First-principles data

formula & symmetry & method & result & observed \\
\hline
dysprosium sesquioxide & Pbcn, no. 60 & DFT (r2SCAN) & theoretical density 8.83 g cm⁻³; ΔE vs. competing phases 63 meV atom⁻¹ & Dy2O3 (hexagonal): density 8.012 g/cm³ \\
BMg$_{3}$Pt$_{5}$ & P6$_{3}$/mcm, no. 193 & DFT (r2SCAN) & theoretical density 13.05 g cm⁻³; ΔE vs. competing phases 231 meV atom⁻¹; cohesive energy E$_{c}$ 4.94 eV/atom; Fermi-level density of states 0.29 per eV per atom & - \\
lanthanum pyrosilicate & P-1, no. 2 & DFT (r2SCAN) & theoretical density 4.81 g cm⁻³; cohesive energy E$_{c}$ 6.80 eV/atom & La2Si2O7 (type G (pseudo-orthorhombic, P21/n), P21/c): density 4.71 g/cm³ (powder, X-ray density) \\
Hf$_{11}$N$_{12}$ & R-3m, no. 166 & r²SCAN+rVV10 & theoretical density 13.15 g cm⁻³; ΔE vs. competing phases 63 meV atom⁻¹; cohesive energy E$_{c}$ 7.63 eV/atom; Fermi-level density of states 0.11 per eV per atom & - \\
CaO$_{4}$Ti$_{2}$ & Cmcm, no. 63 & DFT (r2SCAN) & theoretical density 4.43 g cm⁻³; ΔE vs. competing phases 30 meV atom⁻¹; cohesive energy E$_{c}$ 6.48 eV/atom; Fermi-level density of states 0.25 per eV per atom & - \\
Cd$_{10}$F$_{4}$O$_{4}$P$_{2}$S$_{9}$ & P-4, no. 81 & r²SCAN+rVV10 & theoretical density 4.52 g cm⁻³; ΔE vs. competing phases 41 meV atom⁻¹; cohesive energy E$_{c}$ 3.57 eV/atom & - \\
As$_{4}$In$_{3}$Ir$_{3}$ & Im-3m, no. 229 & r²SCAN+rVV10 & theoretical density 11.06 g cm⁻³; ΔE vs. competing phases 154 meV atom⁻¹; cohesive energy E$_{c}$ 4.58 eV/atom; Fermi-level density of states 0.21 per eV per atom & - \\
Hf7AgGa2 & P4/mmm & DFT (r2SCAN) & theoretical density 12.68 g cm⁻³; ΔE vs. competing phases 106 meV atom⁻¹; cohesive energy E$_{c}$ 5.56 eV/atom; Fermi-level density of states 0.71 per eV per atom & - \\
Ta3ZnN & Cmcm & DFT (r2SCAN) & theoretical density 14.60 g cm⁻³; ΔE vs. competing phases 80 meV atom⁻¹; cohesive energy E$_{c}$ 6.65 eV/atom; Fermi-level density of states 0.34 per eV per atom & - \\
zirconium(IV) oxide & Pbca, no. 61 & DFT (r2SCAN) & theoretical density 5.11 g cm⁻³; ΔE vs. competing phases 61 meV atom⁻¹; cohesive energy E$_{c}$ 7.47 eV/atom & ZrO2 (phase not stated): density 5850 kg/m³, cohesive energy 7.573 eV per atom (heats of formation) \\
Ge$_{8}$Pt$_{7}$Sc$_{16}$ & Pm, no. 6 & DFT (r2SCAN) & theoretical density 7.29 g cm⁻³; ΔE vs. competing phases 39 meV atom⁻¹; cohesive energy E$_{c}$ 5.44 eV/atom; Fermi-level density of states 0.30 per eV per atom & - \\
Lu$_{3}$Nb$_{3}$O$_{16}$SnW & P2, no. 3 & DFT (r2SCAN) & theoretical density 7.69 g cm⁻³; ΔE vs. competing phases 44 meV atom⁻¹; cohesive energy E$_{c}$ 6.74 eV/atom & - \\
LiPd$_{2}$ScTe$_{2}$ & I-42d, no. 122 & r²SCAN+rVV10 & theoretical density 6.90 g cm⁻³; ΔE vs. competing phases 14 meV atom⁻¹; cohesive energy E$_{c}$ 4.28 eV/atom & - \\
O$_{6}$Sc$_{3}$Y & P2$_{1}$/m, no. 11 & DFT (r2SCAN) & theoretical density 4.61 g cm⁻³; ΔE vs. competing phases 42 meV atom⁻¹; cohesive energy E$_{c}$ 7.15 eV/atom & - \\
Ni$_{2}$Rh$_{3}$ & P2$_{1}$/m, no. 11 & DFT (r2SCAN) & theoretical density 11.01 g cm⁻³; ΔE vs. competing phases 41 meV atom⁻¹; cohesive energy E$_{c}$ 5.09 eV/atom; Fermi-level density of states 1.02 per eV per atom & - \\
GaAl2Sb3 & Pmn21 & r²SCAN+rVV10 & theoretical density 4.67 g cm⁻³; ΔE vs. competing phases 2 meV atom⁻¹; cohesive energy E$_{c}$ 3.38 eV/atom & - \\